{"compound": "Bi2FeO6", "space_group": "P4_2/mnm", "method": "r2SCAN+U", "shear modulus [GPa]": 63.6, "Young's modulus [GPa]": 168, "Poisson ratio": 0.32, "density [g/cm³]": 8.03, "hydrostatic bulk modulus [GPa]": 153, "universal anisotropy index": 1.1}
{"compound": "ScMgHf2", "space_group": "P4mm", "method": "DFT-r2SCAN", "shear modulus [GPa]": 41.6, "Young's modulus [GPa]": 104, "Poisson ratio": 0.25, "density [g/cm³]": 7.73, "hydrostatic bulk modulus [GPa]": 70.0, "universal anisotropy index": 2.5}
{"compound": "BiRuO4", "space_group": "Pc", "method": "DFT-r2SCAN", "shear modulus [GPa]": 47.7, "Young's modulus [GPa]": 128, "Poisson ratio": 0.35, "density [g/cm³]": 8.20, "hydrostatic bulk modulus [GPa]": 132, "universal anisotropy index": 3.8}
{"compound": "SnVO(PO4)", "space_group": "P-1", "method": "r2SCAN+U", "shear modulus [GPa]": 44.7, "Young's modulus [GPa]": 113, "Poisson ratio": 0.27, "density [g/cm³]": 4.60, "hydrostatic bulk modulus [GPa]": 78.2, "universal anisotropy index": 1.3}
{"compound": "LaMg2Ir", "space_group": "Cmcm", "method": "DFT-r2SCAN", "shear modulus [GPa]": 25.7, "Young's modulus [GPa]": 67.8, "Poisson ratio": 0.32, "density [g/cm³]": 6.86, "hydrostatic bulk modulus [GPa]": 61.9, "universal anisotropy index": 1.6}
{"compound": "Hf5TiIn4", "space_group": "P4/mmm", "method": "DFT-r2SCAN", "shear modulus [GPa]": 53.9, "Young's modulus [GPa]": 139, "Poisson ratio": 0.28, "density [g/cm³]": 11, "hydrostatic bulk modulus [GPa]": 107, "universal anisotropy index": 1.3}
{"compound": "ScNbCoRu", "space_group": "P4mm", "method": "DFT-r2SCAN", "shear modulus [GPa]": 78.6, "Young's modulus [GPa]": 202, "Poisson ratio": 0.29, "density [g/cm³]": 7.89, "hydrostatic bulk modulus [GPa]": 157, "universal anisotropy index": 0.05}
{"compound": "Ca3TeSe2", "space_group": "Immm", "method": "r2SCAN+rVV10", "shear modulus [GPa]": 33.1, "Young's modulus [GPa]": 81.0, "Poisson ratio": 0.22, "density [g/cm³]": 4.03, "hydrostatic bulk modulus [GPa]": 48.8, "universal anisotropy index": 0.42}
{"compound": "ZrTi2Ni", "space_group": "Cmcm", "method": "DFT-r2SCAN", "shear modulus [GPa]": 45.9, "Young's modulus [GPa]": 123, "Poisson ratio": 0.34, "density [g/cm³]": 6.02, "hydrostatic bulk modulus [GPa]": 125, "universal anisotropy index": 1.3}
{"compound": "HfMn6Si6", "space_group": "P6/mmm", "method": "DFT-r2SCAN", "shear modulus [GPa]": 133, "Young's modulus [GPa]": 320, "Poisson ratio": 0.20, "density [g/cm³]": 6.71, "hydrostatic bulk modulus [GPa]": 177, "universal anisotropy index": 0.12}
{"compound": "KClF6", "space_group": "R-3", "method": "DFT-r2SCAN", "shear modulus [GPa]": 10.6, "Young's modulus [GPa]": 27.0, "Poisson ratio": 0.27, "density [g/cm³]": 2.79, "hydrostatic bulk modulus [GPa]": 19.9, "universal anisotropy index": 0.88}
{"compound": "Ag2S", "space_group": "Cmcm", "method": "DFT-r2SCAN", "shear modulus [GPa]": 9.3, "Young's modulus [GPa]": 25.7, "Poisson ratio": 0.38, "density [g/cm³]": 6.73, "hydrostatic bulk modulus [GPa]": 25.6, "universal anisotropy index": 2.4, "experiment": "Ag2S (acanthite, P21/c): density = 7.3 g/cm³ (specific gravity)"}